Calculated properties

At the SevenNet-l3i5 (machine-learned potential) level, YPt2Ga (space group P63/mmc, No. 194) shows a shear modulus (Hill average) of 29.00 GPa, a Young's modulus (Hill average) of 80.57 GPa, an elastic constant C11 of 164.2 GPa, an elastic constant C12 of 127.1 GPa, an elastic constant C13 of 89.38 GPa and an elastic constant C33 of 157.5 GPa.
At the r2SCAN level, Al2NP(11-20) (space group R3m, No. 160) (8.7 Å slab) shows an ionization energy of 5.2 eV.
At the r2SCAN+D3(BJ) level, C54-titanium disilicide(110) (4.1 Å slab) (remark: doubtful) shows a work function of 3.8 eV. Measurements on TiSi2 (Fddd) find a work function of 3.95 eV.
According to HSE06, a neutral zinc vacancy defect (Vac_Zn) in TiNbPdZn (space group P4mm, No. 99) (pure-element reservoirs, 32-atom supercell) (remark: doubtful: it includes the strain energy of another functional's geometry) has a formation energy of 2.0 eV.
According to r2SCAN+SOC, WMo2AlN4(11-20) (space group P3m1, No. 156) (5.9 Å slab) has an ionization energy of 3.9 eV.
According to AK13, WMo3Se4Te4 (space group Pmm2) has a calculated widest gap near the Fermi level of 1.033 eV and a calculated gap between filled and empty levels of 1.033 eV.
At the BLYP level, Ag6Cu3Al2In (space group C2/m) shows a calculated band gap of 0.0 eV.
According to r2SCAN, TiTaNb (space group P3m1) has a lattice constant a of 4.639 Å and a lattice constant c of 2.847 Å.
According to r2SCAN, chlorine at the nitrogen position (Cl_N) (site 5 of 7) in Hf3Zr3NbN7 (space group Cm, No. 8) (site fraction 1/21) (remark: doubtful: two programs disagree under PBEsol) has a substitution energy of 4.8 eV.
At the rev-vdW-DF2 level, neutral yttrium on the magnesium site (Y_Mg) in Mg3Y3PtSi2 (space group P-62m, No. 189) (27-atom supercell) shows a density of states within about 0.4 eV of the Fermi level of 0.400 states/eV per atom.
At the MS-B86bl level, Cs2BaCd2S4 (space group C2/m) shows a calculated band gap of 2.4 eV.
At the r2SCAN level, zinc at the thallium position (Zn_Tl) in PbTl2OsO6 (space group R-3, No. 148) (site fraction 1/6) shows a substitution energy of -0.7 eV.
At the PBEsol level, titanium at the silicon position (Ti_Si) in Hf5Si3 (space group P63/mcm, No. 193) (site fraction 1/12) shows a density of states within about 0.4 eV of the Fermi level of 0.597 states/eV per atom.
According to HSE06, BeHfSi(11-20) (space group P63/mmc, No. 194) (7.4 Å slab) has a work function of 4.7 eV.
According to rev-vdW-DF2, W2Re2MoS6Se4 (space group Cm, No. 8) has a formation energy of -0.6 eV per atom.
At the r2SCAN+SOC level, LaGa2Al4(100) (space group Cmmm, No. 65) (10.6 Å slab) shows a surface energy of 0.9 J/m².
According to PBEsol, V4Mo(0001) (space group R-3m, No. 166) (13.0 Å slab) has a density of states within about 0.2 eV of the Fermi level of 1.529 states/eV per atom.
According to r2SCAN, SrZnGa2(110) (space group Cmcm, No. 63) (8.5 Å slab) has a density of states within about 0.2 eV of the Fermi level of 0.320 states/eV per atom.
At the LDA level, Pb4Cd2O4Br3Cl (space group P1) shows a calculated band gap of 2.1 eV.
At the r2SCAN level, In substituting for Ge (next to 6 Cu and 3 Sc) in ScCuGe (space group P-62m) (11.1% In) shows a density of states within about 0.4 eV of the Fermi level of 0.253 states/eV per atom.
At the rev-vdW-DF2 level, D022 tantalum trialuminide shows a density of states within about 0.4 eV of the Fermi level of 0.196 states/eV per atom.
According to PBEsol, Hf4CoBi2(101) (space group I4/mcm, No. 140) (11.5 Å slab) has a density of states within about 0.2 eV of the Fermi level of 0.859 states/eV per atom.
According to r2SCAN, CaNiAgGe(100) (space group P4/nmm, No. 129) (5.9 Å slab) has a mean distance to the nearest neighbour of 2.555 Å, a distance between the film's outermost nuclei of 5.125 Å and a shortest distance between two atoms of 2.281 Å.
At the MGGAC level, ordered In0.5Ga0.5Te(101) (space group I4/mcm, No. 140) (10.4 Å slab) shows an electron affinity of 4.3 eV.